Calculated properties

ordered TiS1.75Se0.25 in P3m1, trigonal / r²SCAN+D3(BJ) / ρ 3.479 g/cc / mean nearest-neighbour (NN) spacing 2.426 Å / unit-cell parameter a 3.419 Å / lattice constant c 23.33 Å / Ti-site bond length averaged over the 6 nearest neighbours 2.433 Å
Y-Sc-Au-Ga compound YScAuGa in P-43m, cubic, -0.8% biaxial strain in the (001) plane / PET-OMAD-S (machine-learned potential) / energy relative to the unstrained structure 0.578 meV/atom / mean in-plane normal stress in the tension-positive convention -0.567 GPa